Simulation summary

Task: estimate the r²SCAN result for cubic MoZr (space group Pm-3m).
Answer: DOS within ~0.2 eV of EF 1.688 states/eV per atom, ⟨vF⟩ 4.631 10⁵ m/s, free-carrier plasma energy averaged over all directions 8.542 eV and mean ρ0 × λ over crystal directions 3.953 10⁻¹⁶ Ω m²

Task: estimate the GGA-PBEsol result for NaCl-type gallium telluride.
Answer: DOS within ~0.2 eV of EF 0.383 states/eV per atom, ⟨vF⟩ 11.82 10⁵ m/s, free-carrier plasma energy averaged over all directions 7.796 eV and mean ρ0 × λ over crystal directions 10.14 10⁻¹⁶ Ω m²

Q: What does r²SCAN give for WC-type molybdenum phosphide?
A: The DOS within ~0.2 eV of EF is 0.372 states/eV per atom, the ⟨vF⟩ is 6.395 10⁵ m/s, the free-carrier plasma energy averaged over all directions is 5.502 eV, the free-carrier plasma energy in the ab plane is 5.183 eV, the unscreened plasma frequency along c is 6.090 eV and the mean ρ0 × λ over crystal directions is 11.45 10⁻¹⁶ Ω m².

Task: estimate the LDA result for tetragonal MoRuTi2 (space group P4/mmm).
Answer: DOS within ~0.2 eV of EF 0.770 states/eV per atom and ⟨vF⟩ 4.930 10⁵ m/s

Task: estimate the r²SCAN result for hexagonal AlC2Mo (space group P-6m2).
Answer: DOS within ~0.2 eV of EF 0.223 states/eV per atom and ⟨vF⟩ 8.049 10⁵ m/s

Task: estimate the GGA-PBEsol result for D022 TiAl3 (space group I4/mmm) (+1.6% uniaxial strain along [001]).
Answer: DOS within ~0.2 eV of EF 0.410 states/eV per atom, ⟨vF⟩ 4.846 10⁵ m/s, free-carrier plasma energy averaged over all directions 4.293 eV, free-carrier plasma energy in the ab plane 4.443 eV, unscreened plasma frequency along c 3.974 eV and mean ρ0 × λ over crystal directions 14.56 10⁻¹⁶ Ω m²

Task: estimate the GGA-PBE result for 1T-palladium ditelluride (at 2 GPa).
Answer: DOS within ~0.2 eV of EF 0.494 states/eV per atom and ⟨vF⟩ 6.609 10⁵ m/s

Task: estimate the r²SCAN result for cubic MoTa (space group Pm-3m).
Answer: DOS within ~0.2 eV of EF 0.607 states/eV per atom, ⟨vF⟩ 7.719 10⁵ m/s, free-carrier plasma energy averaged over all directions 8.040 eV and mean ρ0 × λ over crystal directions 6.923 10⁻¹⁶ Ω m²

Task: estimate the r²SCAN+rVV10 result for rhombohedral AgPt (space group R-3m) (on the lattice of PtCu).
Answer: DOS within ~0.2 eV of EF 0.335 states/eV per atom and ⟨vF⟩ 9.240 10⁵ m/s

Task: estimate the LDA result for cubic AlCTi3 (space group Pm-3m) (-2.25% biaxial strain in the (001) plane, other dimensions held).
Answer: DOS within ~0.2 eV of EF 0.580 states/eV per atom

Task: estimate the GGA-PBEsol result for AuCu3-type Sn3Y (space group Pm-3m) (remark: doubtful).
Answer: DOS within ~0.2 eV of EF 0.485 states/eV per atom

Task: estimate the r²SCAN result for tetragonal Hf2N4TiZr (space group I-4m2).
Answer: DOS within ~0.2 eV of EF 0.347 states/eV per atom

Q: What does r²SCAN give for ScAg2Ga (space group Fm-3m)?
A: The DOS within ~0.2 eV of EF is 0.345 states/eV per atom and the ⟨vF⟩ is 6.658 10⁵ m/s.

Task: estimate the BLYP result for L12 Ag3Au (on the lattice of Ag3In) (remark: doubtful).
Answer: DOS within ~0.2 eV of EF 0.315 states/eV per atom

Q: What does r²SCAN give for tetragonal TiW2 (space group I4/mmm)?
A: The DOS within ~0.2 eV of EF is 0.934 states/eV per atom, the ⟨vF⟩ is 4.404 10⁵ m/s, the VRH shear modulus G is 47.57 GPa, the VRH Young's modulus is 133.2 GPa, the C11 is 341.9 GPa and the C12 is 166.0 GPa.

Task: estimate the GGA-PBEsol result for B2 AuZn (+1% uniaxial strain along [111]).
Answer: DOS within ~0.2 eV of EF 0.234 states/eV per atom, ⟨vF⟩ 15.15 10⁵ m/s, free-carrier plasma energy averaged over all directions 9.493 eV, free-carrier plasma energy in the ab plane 9.482 eV, unscreened plasma frequency along c 9.515 eV and mean ρ0 × λ over crystal directions 8.114 10⁻¹⁶ Ω m²

Q: What does revPBE give for tetragonal Cu2PtRh (space group I-4m2) (on the lattice of PtAgCu2)?
A: The DOS within ~0.2 eV of EF is 1.157 states/eV per atom, the ⟨vF⟩ is 1.987 10⁵ m/s, the spin polarization ratio near the Fermi energy is -20.73 % and the highest spin magnetic moment among all atomic sites is 0.502 Bohr magnetons.

Q: What does vdW-DF-cx give for Nb (space group Im-3m) (at 2 GPa)?
A: The DOS within ~0.2 eV of EF is 1.524 states/eV per atom and the ⟨vF⟩ is 5.642 10⁵ m/s.

Task: estimate the revPBE result for hcp Re (space group P63/mmc) (+2.4% biaxial strain in the (0001) plane).
Answer: DOS within ~0.2 eV of EF 0.920 states/eV per atom

Task: estimate the GGA-PBEsol result for tetragonal Mo2Ta (space group I4/mmm).
Answer: DOS within ~0.2 eV of EF 0.418 states/eV per atom, ⟨vF⟩ 8.165 10⁵ m/s, VRH shear modulus G 116.1 GPa, VRH Young's modulus 303.1 GPa, C11 457.0 GPa and C12 162.7 GPa

Q: What does GGA-PBEsol give for tetragonal Ge3Ru2 (space group I4/mmm)?
A: The DOS within ~0.2 eV of EF is 0.746 states/eV per atom, the spin polarization ratio near the Fermi energy is 5.63 %, the C11 is 197.6 GPa, the C12 is 206.7 GPa, the C13 is 123.8 GPa and the C33 is 268.1 GPa.

Task: estimate the GGA-PBEsol result for hexagonal HfN4Zr3 (space group P-6m2).
Answer: DOS within ~0.2 eV of EF 0.281 states/eV per atom, VRH shear modulus G 164.7 GPa, VRH Young's modulus 410.1 GPa, C11 516.0 GPa, C12 147.8 GPa and C13 134.7 GPa

Q: What does GGA-PBEsol give for tetragonal AlMoRhRu (space group P4mm) (on the lattice of NbRuRhAl)?
A: The DOS within ~0.2 eV of EF is 0.788 states/eV per atom, the ⟨vF⟩ is 3.626 10⁵ m/s, the free-carrier plasma energy averaged over all directions is 4.902 eV, the free-carrier plasma energy in the ab plane is 5.265 eV, the unscreened plasma frequency along c is 4.083 eV and the mean ρ0 × λ over crystal directions is 8.881 10⁻¹⁶ Ω m².

Task: estimate the LAK result for L12 HfRh3.
Answer: DOS within ~0.2 eV of EF 0.830 states/eV per atom and ⟨vF⟩ 4.522 10⁵ m/s

Q: What does GGA-PBEsol give for cubic Hf3N4Ti (space group Pm-3m)?
A: The DOS within ~0.2 eV of EF is 0.366 states/eV per atom.

Q: What does r²SCAN give for rutile-type osmium dioxide (remark: doubtful)?
A: The DOS within ~0.2 eV of EF is 0.374 states/eV per atom.

Q: What does r²SCAN give for Nb3TaN4 (space group P-6m2)?
A: The DOS within ~0.2 eV of EF is 0.170 states/eV per atom, the VRH shear modulus G is 218.2 GPa, the VRH Young's modulus is 539.3 GPa, the C11 is 634.0 GPa, the C12 is 226.6 GPa and the C13 is 166.1 GPa.

Task: estimate the r²SCAN+SOC result for trigonal C2GeW (space group P3m1).
Answer: DOS within ~0.2 eV of EF 0.224 states/eV per atom and ⟨vF⟩ 5.474 10⁵ m/s

Task: estimate the vdW-DF result for orthorhombic NbW (space group Cmme).
Answer: DOS within ~0.2 eV of EF 0.670 states/eV per atom and ⟨vF⟩ 5.879 10⁵ m/s

Task: estimate the GGA-PBEsol result for orthorhombic cobalt monoboride (CoB) (space group Pnma) (remark: doubtful: the average over energy may be far from the value at the Fermi level itself, and can even change the other way).
Answer: DOS within ~0.2 eV of EF 0.193 states/eV per atom

Q: What does AM05 give for tetragonal BHfSiZr (space group P4/mmm) (on the lattice of HfZrCSi)?
A: The DOS within ~0.2 eV of EF is 0.365 states/eV per atom and the ⟨vF⟩ is 7.031 10⁵ m/s.

Task: estimate the LDA result for hexagonal CuRu3 (space group P-6m2) (on the lattice of MoRu3).
Answer: DOS within ~0.2 eV of EF 0.727 states/eV per atom and ⟨vF⟩ 5.144 10⁵ m/s